Calculated properties

B2GP-PLYP-D3(BJ)//ωB97X-D3(BJ) gives the gas-phase dissociative ionization e⁻ + BH(NEt2) → B(NEt2) + H⁺ + 2 e⁻ (remark: not checked against measurements) a 0 K thermochemical threshold energy of 16.57 eV.

r2SCAN-D4//ωB97X-D3(BJ) gives the gas-phase ion-pair formation e⁻ + TiCpMe → TiCp⁺ + CH3⁻ + e⁻ (remark: not checked against measurements) a 0 K thermochemical threshold energy of 8.47 eV.

ωB97M-V//ωB97X-D3(BJ) predicts that dissociative electron attachment to gas-phase Fe(PF₃) giving Fe⁻ + PF₃ (remark: not checked against measurements; a ground state's spin is unsure) has a 0 K thermochemical threshold energy of -0.34 eV.

PBE0-D3(BJ)//ωB97X-D3(BJ) gives the gas-phase ion-pair formation e⁻ + GeCl2(py) → GeCl2⁻ + pyridine⁺ + e⁻ (py: pyridine) (remark: not checked against measurements) a 0 K thermochemical threshold energy of 8.47 eV.

r2SCAN-D4//ωB97X-D3(BJ) predicts that neutral loss of SH on electron ionization of gaseous Sc(SH)₃ (products: Sc(SH)₂⁺ + SH + 2 e⁻) (remark: not checked against measurements) has a 0 K thermochemical threshold energy of 10.53 eV.

B2GP-PLYP-D3(BJ)//ωB97X-D3(BJ) gives the gas-phase ion-pair formation e⁻ + BCl(NH3) → B(NH3)⁺ + Cl⁻ + e⁻ (remark: not checked against measurements) a 0 K thermochemical threshold energy of 7.24 eV.

B2GP-PLYP-D3(BJ)//ωB97X-D3(BJ) predicts that the gas-phase dissociative electron attachment e⁻ + TaFCl2 → TaFCl⁻ + Cl (remark: not checked against measurements; a ground state's spin is unsure) has a 0 K thermochemical threshold energy of 3.44 eV.

PBE0-D3(BJ)//ωB97X-D3(BJ) predicts that the gas-phase dissociative electron attachment e⁻ + C2F5COF → CF2CF2CFO⁻ + F (parent molecule: pentafluoropropionyl fluoride) (remark: not checked against measurements) has a 0 K thermochemical threshold energy of 3.10 eV.

r2SCAN-D4//ωB97X-D3(BJ) gives the gas-phase dissociative ionization e⁻ + ZnMe(iPr) → Zn(iPr) + CH3⁺ + 2 e⁻ (remark: not checked against measurements) a 0 K thermochemical threshold energy of 12.92 eV.

PBE0-D3(BJ)//ωB97X-D3(BJ) predicts that the gas-phase dissociative ionization e⁻ + CH2C≡CH → CHCCH + H⁺ + 2 e⁻ (parent molecule: propargyl radical) (remark: not checked against measurements) has a 0 K thermochemical threshold energy of 17.59 eV.

PBE0-D3(BJ)//ωB97X-D3(BJ) gives the gas-phase ion-pair formation e⁻ + NMe2Pr → (CH3)2NCHCH2CH3⁺ + H⁻ + e⁻ (parent molecule: N,N-dimethylpropylamine) (remark: not checked against measurements) a 0 K thermochemical threshold energy of 8.23 eV.

PBE0-D3(BJ)//ωB97X-D3(BJ) gives the gas-phase ion-pair formation e⁻ + Ni(CO)3(NH3) → Ni(CO)3⁻ + NH3⁺ + e⁻ (remark: not checked against measurements) a 0 K thermochemical threshold energy of 9.42 eV.